{"formula": "ZnSiN2", "sg": "R3m", "case": "-1.6% biaxial strain in the (0001) plane", "xc": "GGA-PBEsol", "cell length a [angstrom]": 3.010, "c-axis length [angstrom]": 15.62, "mass density [g cm⁻³]": 4.938, "average nearest-neighbour interatomic distance [angstrom]": 1.769, "minimum first-shell distance around N [angstrom]": 1.648, "d_max from N to its first coordination shell [angstrom]": 2.085}
{"formula": "InTl", "sg": "P4/mmm, tetragonal", "xc": "PET-MAD-S 1.6 (machine-learned potential)", "energy relative to the ordered R-3m structure [meV per atom]": -2.358}
{"formula": "Rb2HgF4", "sg": "I4/mmm", "case": "at 2 GPa", "xc": "r2SCAN meta-GGA", "electron effective mass [mₑ]": 0.61}
{"formula": "TiSnBa2O6", "sg": "P4/mmm, tetragonal", "xc": "GGA-PBE", "cell length a [angstrom]": 4.119, "c-axis length [angstrom]": 8.197, "mass density [g cm⁻³]": 6.414, "average nearest-neighbour interatomic distance [angstrom]": 2.192, "minimum first-shell distance around O [angstrom]": 1.969, "d_max from O to its first coordination shell [angstrom]": 2.130}
{"formula": "Al2GaInN4", "sg": "P-6m2, hexagonal", "case": "pressurized to 8 GPa", "xc": "DFT-LDA", "harmonic mean of the directional hole effective masses [mₑ]": 0.576}
{"formula": "HfZrPb2O6", "sg": "Fm-3m, cubic", "xc": "HSE06 hybrid DFT", "calculated bandgap [eV]": 3.5}
{"formula": "Mo2N", "sg": "I41/amd, tetragonal", "case": "(001) in-plane biaxial strain of -2%", "xc": "GGA-PBEsol", "N(E) within ~0.2 eV of E_F [states/eV per atom]": 0.658, "E_strained − E_unstrained [meV per atom]": 18.27, "⟨σ_∥⟩ (tension positive) [GPa]": -13.07}
{"formula": "WMoB4", "sg": "P-3m1", "case": "P-3m1 order with 0% unlike pairs", "xc": "MACE-MPA-0 (machine-learned potential)", "G_H [GPa]": 190.4, "aggregate Young's modulus Y (VRH) [GPa]": 479.3, "C11 [GPa]": 607.0, "C12 [GPa]": 164.8, "C13 [GPa]": 209.9, "C33 [GPa]": 597.5}
{"formula": "Ga2In2Se3Te", "sg": "P3m1, trigonal", "case": "(0001) in-plane biaxial strain of +1.5%", "xc": "HSE06 hybrid DFT", "remark": "doubtful: the step to a band edge, which was taken from another method's bands, may not hold here", "calculated lowest direct bandgap [eV]": 0.443}
{"formula": "Cd3SeTe2", "sg": "P3m1, trigonal", "case": "pressurized to 6 GPa", "xc": "DFT-LDA", "remark": "without LO-TO splitting", "highest-frequency Γ mode without LO–TO splitting [1/cm]": 215}
{"formula": "ordered In0.4Ga0.6Sb", "sg": "R3m, rhombohedral", "case": "(0001) in-plane biaxial strain of -2%", "xc": "GGA-PBE", "average volume per atom [Å³ per atom]": 32}
{"formula": "AlCuLi2As2", "sg": "R3m, rhombohedral", "xc": "PET-OMat-S (machine-learned potential)", "average volume per atom [Å³ per atom]": 17}
{"formula": "SnFCl", "sg": "P4/nmm, tetragonal", "xc": "PET-OMat-S (machine-learned potential)", "remark": "without LO-TO splitting", "highest-frequency Γ mode without LO–TO splitting [1/cm]": 275}
{"formula": "NbHfC2", "sg": "P4/mmm, tetragonal", "xc": "GGA-PBEsol", "E_form [eV atom⁻¹]": -0.8}
{"formula": "ZrHfO3Te", "case": "2D sheet, +2% uniaxial strain along the shortest lattice vector, other dimensions fixed", "xc": "HSE06@PBE", "calculated bandgap [eV]": 1.2}
{"formula": "Pd5B", "sg": "I4/mmm, tetragonal", "xc": "GGA-PBE", "calculated bandgap [eV]": 0.0}